First-principles data

Within r2SCAN+D4, lanthanum oxychloride (LaOCl) (P4/nmm) (at a pressure of 4.5 GPa) (remark: doubtful) is found to have a hole effective mass (harmonic mean over directions) of 1.521 m_0. InAlN2 (Pmc21) was studied in GGA-PBEsol, where its hole effective mass (harmonic mean over directions) equals 0.484 m_0. zinc-blende beryllium sulfide (at a pressure of 6 GPa) was studied in r2SCAN+D3(BJ), where its hole effective mass (harmonic mean over directions) equals 0.453 m_0. Within GGA-PBE, NaTaN2 (R-3m) (-2.4% biaxial strain in the (11-20) plane) is found to have a hole effective mass (harmonic mean over directions) of 0.348 m_0, a strain energy of 15.08 meV/atom and a direction-averaged in-plane stress σ_ip (positive for tension) of -8.475 GPa. Within LDA, B₂AsSb (R3m) (at a pressure of 4 GPa) is found to have a hole effective mass (harmonic mean over directions) of 0.230 m_0. Al3BN2P2 (P-4m2) was studied in r²SCAN (remark: doubtful), where its hole effective mass (harmonic mean over directions) equals 0.437 m_0. cubic calcium fluoride (+1% biaxial strain parallel to (111)) was studied in GLLB-SC, where its hole effective mass (harmonic mean over directions) equals 1.000 m_0. Within GGA-PBEsol, Mg₂TiSiO₆ (R3) (remark: doubtful) is found to have a hole effective mass (harmonic mean over directions) of 1.605 m_0. B₂NP (P3m1) was studied in GFN1-xTB (tight binding), where its hole effective mass (harmonic mean over directions) equals 0.366 m_0, its G_H equals 174.3 GPa, its VRH Young's modulus equals 412.8 GPa, its C11 equals 435.3 GPa and its C12 equals 85.23 GPa. Within GGA-PBEsol, hexagonal lithium phosphide (P6₃/mmc) (+1% biaxial strain parallel to (11-20)) is found to have a hole effective mass (harmonic mean over directions) of 0.611 m_0, a G_H of 34.17 GPa, a VRH Young's modulus of 79.19 GPa, a strain energy of 0.730 meV/atom and a direction-averaged in-plane stress σ_ip (positive for tension) of 0.993 GPa. TlYS2 (R-3m) was studied in GGA-PBEsol, where its hole effective mass (harmonic mean over directions) equals 0.308 m_0, its G_H equals 29.49 GPa, its VRH Young's modulus equals 74.35 GPa, its C11 equals 92.66 GPa and its C12 equals 26.69 GPa. rock-salt strontium sulfide (uniaxial strain ∥ [111]: +2.4%, transverse dimensions constant) was studied in LDA, where its hole effective mass (harmonic mean over directions) equals 0.504 m_0, its strain energy equals 4.333 meV/atom and its axial stress under uniaxial loading (tensile positive) equals 2.227 GPa. Within WC, Rb₄IF₃ (Pm-3m) is found to have a hole effective mass (harmonic mean over directions) of 1.079 m_0. SrGaSiH (P3m1) (+1% biaxial strain parallel to (0001)) was studied in GGA-PBEsol (remark: doubtful: the gap is so narrow that the bands may be inverted), where its hole effective mass (harmonic mean over directions) equals 0.538 m_0. barium copper sulfur fluoride (BaCuSF) (P4/nmm) was studied in LDA (VWN), where its hole effective mass (harmonic mean over directions) equals 0.849 m_0. Within optB88-vdW, NaNCO (R3m) (+2% biaxial strain parallel to (0001)) is found to have a hole effective mass (harmonic mean over directions) of 2.472 m_0.